| Formula | Space group | Case | Method | Remark | Result |
|---|---|---|---|---|---|
| Cu6Zn6In | C2/m | neutral In-on-Cu antisite (site 2 of 2), 26-atom cell | DFT (r2SCAN) | - | average displacement of first-nearest-neighbor atoms away from the defect site 0.133 Å; largest displacement of a host atom 0.263 Å |
| Sc₅Al₃Ir₄Co₂Ni₂ | Pm, monoclinic | - | SevenNet-0 (machine-learned potential) | - | formation enthalpy -0.83 eV/atom |
| Nb₄Pt | Fmmm, orthorhombic | (100)-oriented surface, 6.9 Å thin film | hybrid DFT (HSE06) | - | vacuum work function 3.67 eV |
| ZrSnS₂Se₂ | P-1, triclinic | bismuth dopant on a tin site, 1 out of 4 | r2SCAN+rVV10 | - | substitutional energy 0.85 eV |
| V₃Se₄ | C2/m, monoclinic | (110)-oriented surface, 9.6 Å thin film | PET-OMat-S (machine-learned potential) | not the ground state | γ_surf 0.65 J/m2 |
| h-yttrium indium oxide | - | molybdenum dopant on an indium site, 1 out of 6 | r2SCAN+D3(BJ) | doubtful: the result may have an error that comes from the set-up or the analysis | maximum local spin moment 0.552 Bohr magnetons |
| D022 niobium trialuminide | I4/mmm, tetragonal | neutral niobium-on-aluminum antisite defect (site 2 of 2), calculated in a cell of 36 atoms | DFT (r2SCAN) | - | DOS near EF (about ±0.4 eV) 0.268 states/eV per atom |
| KNaTl2Cl8 | I-4 | - | TM | - | formation enthalpy -1.21 eV/atom |
| Mg₃HfTi₂N₆ | C2/m, monoclinic | silicon dopant on a nitrogen site (site 2 of 2), 1 out of 18 | DFT (r2SCAN) | - | calculated maximum gap around the Fermi energy 0.251 eV; calculated gap between the highest occupied and lowest unoccupied levels 0.000 eV |
| SrYSe₂F | P4/nmm, tetragonal | - | r2SCAN+D3(BJ)-ATM | - | atomic volume 24.0 Å^3/atom |
| GaAl7As8 | Amm2 | neutral As vacancy (site 3 of 5), 64-atom cell, from the pure elements | DFT (r2SCAN) | - | formation enthalpy 4.71 eV |
| Ga₆P₅Sb | Cm, monoclinic | - | GFN1-xTB (tight binding) | - | atomic volume 24.4 Å^3/atom |
| orthorhombic copper germanate | - | sodium dopant on a germanium site, 1 out of 6 | MS-B86bl | not the ground state | total spin moment per cell 5 Bohr magnetons; maximum local spin moment 0.750 Bohr magnetons |
| Cu₄GaP₁₀ | R3m, rhombohedral | neutral native copper interstitial, calculated in a cell of 30 atoms | hybrid DFT (HSE06) | - | DOS near EF (about ±0.4 eV) 0.202 states/eV per atom |
| LuCuZnAs2 | P3m1 | - | DFT (PBEsol) | - | DOS near EF (about ±0.2 eV) 0.077 states/eV per atom |
| BaSrCa₂Sb₂O | I4mm, tetragonal | (100)-oriented surface, 9.6 Å thin film | hybrid DFT (HSE06) | - | calculated energy band gap 0.67 eV |